{"compound": "glassy LaAlO3", "system": "reaction Al-O + H2O → Al-OH + H-O of one molecule with one Al-O bond, attack on Al with 4 O ligands, at one bond of length 1.71 Å selected for a low TS, leaving O attached to 1 Al and 2 La at 128° and 130° relative to the bond", "method": "transition-state theory on r2SCAN+rVV10", "remark": "not checked against measurements; a learned potential made the glass; other bonds change too; includes the molecule's move from another atom, where it may react more easily; rough, as the saddle's unstable mode wasn't resolved; the attacked bond doesn't fully break; no tunnelling or back reaction", "pre-exponential factor including the ZPE term at 25 °C (log10 of the value in s⁻¹)": 13.2, "pre-exponential factor including the ZPE term at 400 °C (log10 of the value in s⁻¹)": 13.0, "pre-exponential factor including the ZPE term at 900 °C (log10 of the value in s⁻¹)": 12.9}
{"compound": "glassy As2Se3", "system": "reaction Se-Se + HCl → Se-Cl + H-Se of one molecule with one Se-Se bond, one bond chosen as typical (2.35 Å), attacked Se coordinated by 1 Se and 1 As, leaving Se by 1 Se and 1 As, angle to the bond 103°", "method": "transition-state theory on r2SCAN+rVV10", "remark": "not checked against measurements; a learned potential made the glass; other bonds change too; rough, as the saddle's unstable mode wasn't resolved; no tunnelling or back reaction", "pre-exponential factor including the ZPE term at 900 °C (log10 of the value in s⁻¹)": 12.9}
{"compound": "glassy GeS2", "system": "reaction S-S + CH3OH → S-OCH3 + H-S of one molecule with one S-S bond, at one 2.06 Å bond picked as typical, with the attacked S bonded to 1 S and 1 Ge, and the leaving S to 2 S at an angle of 107° to the bond", "method": "transition-state theory on r2SCAN+rVV10", "remark": "not checked against measurements; a learned potential made the glass; no tunnelling or back reaction", "pre-exponential factor including the ZPE term at 900 °C (log10 of the value in s⁻¹)": 12.2}
{"compound": "glassy HfSiO4", "system": "reaction Si-O + CH3OH → Si-OCH3 + H-O of one molecule with one Si-O bond, one site chosen for a low-lying TS, bond length 1.6 Å, attacked Si neighbors: 4 O, leaving O neighbors: 1 Si + 1 Hf, Si–O–Hf angle: 151°", "method": "transition-state theory on r2SCAN+rVV10", "remark": "not checked against measurements; a learned potential made the glass; other bonds change too; includes the molecule's move from another atom, where it may react more easily; the attacked bond doesn't fully break; no tunnelling or back reaction", "pre-exponential factor including the ZPE term at 25 °C (log10 of the value in s⁻¹)": 14.8, "pre-exponential factor including the ZPE term at 400 °C (log10 of the value in s⁻¹)": 13.7, "pre-exponential factor including the ZPE term at 900 °C (log10 of the value in s⁻¹)": 13.4}
{"compound": "organosilicate glass (SiCOH) with one methyl group to each Si (modelled as Si22C22O33H66)", "system": "reaction Si-CH3 + CH3OH → Si-OCH3 + CH4 of one molecule with one Si-CH3 bond, at one 1.84 Å bond picked as typical, with the attacked Si bonded to 3 O and 1 C, and the leaving C to 3 H and 1 Si at angles of 110°, 111° and 113° to the bond", "method": "transition-state theory on r2SCAN+rVV10", "remark": "not checked against measurements; the glass is a bond-switching model; no tunnelling or back reaction", "pre-exponential factor including the ZPE term at 900 °C (log10 of the value in s⁻¹)": 12.1}
{"compound": "densified amorphous SiO2", "system": "reaction Si-O + HCl → Si-Cl + H-O of one molecule with one Si-O bond, at one 1.65 Å bond picked for a low transition state, with the attacked Si bonded to 4 O, and the leaving O to 2 Si at an angle of 116° to the bond", "method": "transition-state theory on r2SCAN+rVV10", "remark": "not checked against measurements; the glass is a bond-switching model; rough, as the saddle's unstable mode wasn't resolved; no tunnelling or back reaction", "pre-exponential factor including the ZPE term at 25 °C (log10 of the value in s⁻¹)": 10.9, "log10 of the rate constant in s⁻¹ from the pre-reaction complex at 400 °C": 2.7, "lg r at 400 °C (reaction frequency r per bond in s⁻¹, gas uptake equilibrated at 1 bar)": -1.2, "pre-exponential factor including the ZPE term at 400 °C (log10 of the value in s⁻¹)": 11.5, "log10 of the rate constant in s⁻¹ from the pre-reaction complex at 900 °C": 6.6, "lg r at 900 °C (reaction frequency r per bond in s⁻¹, gas uptake equilibrated at 1 bar)": 1.7}
{"compound": "glassy GeSe2", "system": "reaction Ge-Se + H2S → Ge-SH + H-Se of one molecule with one Ge-Se bond, local geometry of one site selected for a low transition state: Ge–Se 2.44 Å, Ge–Se–Ge 94°, 2 Se nearest neighbours at the attacked Ge, 2 Ge at the leaving Se", "method": "transition-state theory on r2SCAN+rVV10", "remark": "not checked against measurements; a learned potential made the glass; the attacked bond doesn't fully break; no tunnelling or back reaction", "pre-exponential factor including the ZPE term at 25 °C (log10 of the value in s⁻¹)": 14.0, "log10 of the rate constant in s⁻¹ from the pre-reaction complex at 400 °C": 9.3, "lg r at 400 °C (reaction frequency r per bond in s⁻¹, gas uptake equilibrated at 1 bar)": 2.1, "pre-exponential factor including the ZPE term at 400 °C (log10 of the value in s⁻¹)": 13.1, "log10 of the rate constant in s⁻¹ from the pre-reaction complex at 900 °C": 10.7, "lg r at 900 °C (reaction frequency r per bond in s⁻¹, gas uptake equilibrated at 1 bar)": 3.6}
{"compound": "glassy TeO2", "system": "reaction Te-O + HF → Te-F + H-O of one molecule with one Te-O bond, local geometry of one site selected for a low transition state: Te–O 1.89 Å, Te–O–Te 107°, 4 O nearest neighbours at the attacked Te, 2 Te at the leaving O", "method": "transition-state theory on r2SCAN+rVV10", "remark": "not checked against measurements; a learned potential made the glass; the highest of 3 saddles; rough, as the saddle's unstable mode wasn't resolved; no tunnelling or back reaction", "pre-exponential factor including the ZPE term at 900 °C (log10 of the value in s⁻¹)": 12.8}
{"compound": "glassy GeSe", "system": "reaction Ge-Ge + NH3 → Ge-NH2 + H-Ge of one molecule with one Ge-Ge bond, one typical bond, r = 2.47 Å, attacked Ge with CN_Se = 2 and CN_Ge = 2, leaving Ge with CN_Se = 2 and CN_Ge = 2, leaving-atom angles to the bond 91°/102°/151°", "method": "transition-state theory on r2SCAN+rVV10", "remark": "not checked against measurements; a learned potential made the glass; no tunnelling or back reaction", "pre-exponential factor including the ZPE term at 900 °C (log10 of the value in s⁻¹)": 12.9}
{"compound": "amorphous Si40O70 (SiOₓ, x = 1.75)", "system": "reaction Si-Si + HCl → Si-Cl + H-Si of one molecule with one Si-Si bond, one 2.3 Å bond picked to give a low product, attacked Si with 3 O + 1 Si and leaving Si with 3 O + 1 Si at 110°/110°/111° to the bond", "method": "transition-state theory on r2SCAN+rVV10", "remark": "not checked against measurements; the glass is a bond-switching model; other bonds change too; the highest of 2 saddles; no tunnelling or back reaction", "pre-exponential factor including the ZPE term at 25 °C (log10 of the value in s⁻¹)": 11.9, "log10 of the rate constant in s⁻¹ from the pre-reaction complex at 400 °C": -5.6, "lg r at 400 °C (reaction frequency r per bond in s⁻¹, gas uptake equilibrated at 1 bar)": -8.9, "pre-exponential factor including the ZPE term at 400 °C (log10 of the value in s⁻¹)": 11.8, "log10 of the rate constant in s⁻¹ from the pre-reaction complex at 900 °C": 1.7, "lg r at 900 °C (reaction frequency r per bond in s⁻¹, gas uptake equilibrated at 1 bar)": -2.6}
{"compound": "amorphous hydrogenated silicon with 10 at.% hydrogen content (simulated as H12Si108)", "system": "reaction Si-H + H2S → Si-SH + H2 of one molecule with one Si-H bond, at one typical 1.49 Å bond, attacked Si bonded to 2 H and 2 Si, leaving H bonded to 1 Si", "method": "transition-state theory on r2SCAN+rVV10", "remark": "not checked against measurements; a learned potential made the glass; no tunnelling or back reaction", "pre-exponential factor including the ZPE term at 25 °C (log10 of the value in s⁻¹)": 14.1, "log10 of the rate constant in s⁻¹ from the pre-reaction complex at 400 °C": 2.3, "pre-exponential factor including the ZPE term at 400 °C (log10 of the value in s⁻¹)": 13.1, "log10 of the rate constant in s⁻¹ from the pre-reaction complex at 900 °C": 6.7, "pre-exponential factor including the ZPE term at 900 °C (log10 of the value in s⁻¹)": 12.9}
{"compound": "glassy Al2SiO5", "system": "reaction Si-O + HCl → Si-Cl + H-O of one molecule with one Si-O bond, one typical bond, r = 1.63 Å, θ(Si–O–Si) = 137°, nearest neighbors of attacked Si: 4 O, of leaving O: 2 Si", "method": "transition-state theory on r2SCAN+rVV10", "remark": "not checked against measurements; a learned potential made the glass; other bonds change too; no tunnelling or back reaction", "pre-exponential factor including the ZPE term at 25 °C (log10 of the value in s⁻¹)": 11.5, "pre-exponential factor including the ZPE term at 400 °C (log10 of the value in s⁻¹)": 11.8, "pre-exponential factor including the ZPE term at 900 °C (log10 of the value in s⁻¹)": 11.8}
{"compound": "amorphous SiO2 with one OH group to six Si (modelled as Si36O75H6)", "system": "reaction Si-OH + HBr → Si-Br + H2O of one molecule with one Si-OH bond, at one 1.61 Å bond picked as typical, with the attacked Si bonded to 4 O, and the leaving O to 1 H and 1 Si at an angle of 125° to the bond", "method": "transition-state theory on r2SCAN+rVV10", "remark": "not checked against measurements; the glass is a bond-switching model; rough, as the saddle's unstable mode wasn't resolved; a higher saddle may lie on the way; no tunnelling or back reaction", "pre-exponential factor including the ZPE term at 25 °C (log10 of the value in s⁻¹)": 10.4, "log10 of the rate constant in s⁻¹ from the pre-reaction complex at 400 °C": 0.6, "lg r at 400 °C (reaction frequency r per bond in s⁻¹, gas uptake equilibrated at 1 bar)": -4.2, "pre-exponential factor including the ZPE term at 400 °C (log10 of the value in s⁻¹)": 11.2, "log10 of the rate constant in s⁻¹ from the pre-reaction complex at 900 °C": 5.3, "lg r at 900 °C (reaction frequency r per bond in s⁻¹, gas uptake equilibrated at 1 bar)": -0.3}
{"compound": "amorphous Zn2SiO4", "system": "reaction Si-O + NH3 → Si-NH2 + H-O of one molecule with one Si-O bond, at one 1.6 Å bond picked for a low transition state, with the attacked Si bonded to 4 O, and the leaving O to 1 Si and 1 Zn at an angle of 109° to the bond", "method": "transition-state theory on r2SCAN+rVV10", "remark": "not checked against measurements; a learned potential made the glass; other bonds change too; includes the molecule's move from another atom, where it may react more easily; leaves out any barrier to the bond's final parting; no tunnelling or back reaction", "pre-exponential factor including the ZPE term at 25 °C (log10 of the value in s⁻¹)": 14.0, "pre-exponential factor including the ZPE term at 400 °C (log10 of the value in s⁻¹)": 13.4, "pre-exponential factor including the ZPE term at 900 °C (log10 of the value in s⁻¹)": 13.3}
{"compound": "porous organosilicate glass (SiCOH) with a CH3:Si ratio of 2:3 (Si27C18O45H54 model)", "system": "reaction Si-O + H2S → Si-SH + H-O of one molecule with one Si-O bond, local geometry of one site selected for a low transition state: Si–O 1.61 Å, Si–O–Si 146°, 4 O nearest neighbours at the attacked Si, 2 Si at the leaving O", "method": "transition-state theory on r2SCAN+rVV10", "remark": "not checked against measurements; the glass is a bond-switching model; rough, as the saddle's unstable mode wasn't resolved; no tunnelling or back reaction", "pre-exponential factor including the ZPE term at 900 °C (log10 of the value in s⁻¹)": 10.1}
{"compound": "BSG dielectric containing four boron atoms per 15 silicon atoms (represented by Si30B8O72)", "system": "reaction B-O + HCl → B-Cl + H-O of one molecule with one B-O bond, one site chosen for a low-lying TS, bond length 1.36 Å, attacked B neighbors: 3 O, leaving O neighbors: 1 B + 1 Si, B–O–Si angle: 138°", "method": "transition-state theory on r2SCAN+rVV10", "remark": "not checked against measurements; the glass is a bond-switching model; the attacked bond doesn't fully break; no tunnelling or back reaction", "pre-exponential factor including the ZPE term at 900 °C (log10 of the value in s⁻¹)": 11.6}
{"compound": "SiOCN (amorphous, 11 at% H, model formula Si40O40N18C10H14)", "system": "reaction Si-C + HCl → Si-Cl + H-C of one molecule with one Si-C bond, for one representative 1.88 Å Si–C bond, attacked Si coordinated by 2 O and 2 C, leaving C by 2 H and 2 Si, at 106°, 107° and 120° to the breaking bond", "method": "transition-state theory on r2SCAN+rVV10", "remark": "not checked against measurements; the glass is a bond-switching model; no tunnelling or back reaction", "pre-exponential factor including the ZPE term at 25 °C (log10 of the value in s⁻¹)": 13.6, "log10 of the rate constant in s⁻¹ from the pre-reaction complex at 400 °C": -2.2, "lg r at 400 °C (reaction frequency r per bond in s⁻¹, gas uptake equilibrated at 1 bar)": -6.0, "pre-exponential factor including the ZPE term at 400 °C (log10 of the value in s⁻¹)": 13.0, "log10 of the rate constant in s⁻¹ from the pre-reaction complex at 900 °C": 4.1, "lg r at 900 °C (reaction frequency r per bond in s⁻¹, gas uptake equilibrated at 1 bar)": -0.9}
{"compound": "Si40C44H60 model of a-SiC:H at 42 at% H", "system": "reaction Si-C + H2S → Si-SH + H-C of one molecule with one Si-C bond, one reaction site selected for a low transition state, bond length 1.9 Å, 4 C on the attacked Si, 4 Si on the leaving C, angles to that bond at C of 86°, 121° and 122°", "method": "transition-state theory on r2SCAN+rVV10", "remark": "not checked against measurements; the glass is a bond-switching model; rough, as the saddle's unstable mode wasn't resolved; no tunnelling or back reaction", "pre-exponential factor including the ZPE term at 900 °C (log10 of the value in s⁻¹)": 12.1}